Calculated properties

## MgBi2 (P4/nmm)
r²SCAN+rVV10 results
400–700 nm absorption cross section per volume of a sphere in water in the small-particle limit: 12 μm²/μm³
700–1350 nm absorption cross section per volume of a sphere in water in the small-particle limit: 2.0 μm²/μm³

## Ru5CuAl6 (Immm)
r2SCAN results
bulk modulus B: 204 GPa

## YRhAl5 (P4/mmm)
r2SCAN results
L* (CIELAB colour): 78
CIELAB a*: 1
b*: 3
metric chroma C*ab: 3

## SrMgSi2P4 (I-4)
r2SCAN results
average atomic basin volume of strontium from Bader analysis: 18.8 Å^3
average atomic basin volume of magnesium from Bader analysis: 7.7 Å^3
average atomic basin volume of silicon from Bader analysis: 8.8 Å^3
average atomic basin volume of phosphorus from Bader analysis: 32.3 Å^3

## C4H4O5N (P-1)
HSE06 results
theoretical Eg^dir: 4.10 eV
theoretical SOC-corrected band gap: 4.08 eV

## K2Na4Co2O5 (P42/mnm)
HSE06 results
theoretical band gap Eg: 3.19 eV

## NaTlPu2Cl8 (P2/m)
r²SCAN+U results
convex hull distance ΔE_hull: 62 meV atom⁻¹
crystallographic density Dx: 4.34 g cm⁻³

## Y4IrSi3 (Pmm2)
r2SCAN results
bulk modulus B: 95 GPa

## Ba2AgAs (Fm-3m)
r²SCAN+rVV10 results
C11: 72.0 GPa
C12: 19.4 GPa
C44: 20.9 GPa

## ZnMnO2 (I-42d)
r²SCAN+U results
bulk modulus B: 134 GPa

## La2NiGa (P21/m)
r2SCAN results
ε2 at 3 eV excluding the intraband (Drude) term: 11
ε2 at 5 eV excluding the intraband (Drude) term: 4.8

## Co2HfGa (P4/mmm)
r2SCAN results
theoretical band gap Eg: 0.00 eV

## MnP2O7 (P21)
r²SCAN+U shifted to the HSE06 gap results
direct absorption edge (α = 1 μm⁻¹): 3.33 eV
theoretical onset energy in excess of the band gap Eg: 0.07 eV
direct absorption edge (α = 10 μm⁻¹): 3.52 eV
589 nm absorption coefficient due to k-conserving transitions: 0.00 per μm
ideal solar cell efficiency for a 0.5 μm thick absorber with direct absorption only: 2.0 %

## NbRhSb (F-43m)
r2SCAN results
average atomic basin volume of niobium from Bader analysis: 15.8 Å^3
average atomic basin volume of rhodium from Bader analysis: 19.8 Å^3
average atomic basin volume of antimony from Bader analysis: 23.7 Å^3

## Ba2NiZrS5 (Cmc21)
r²SCAN+rVV10 results
largest local spin moment inside an integration sphere: 1.30 Bohr magnetons
total energy of the lowest non-AM ordering minus that of the lowest AM ordering: -51 meV per magnetic atom

## Rb3U2ZrSe6 (C2/m)
r²SCAN+rVV10 results
electron occupation of the 4p subshell per selenium atom: 4.7
occupied Se 4p band center relative to the Fermi level: -3.71 eV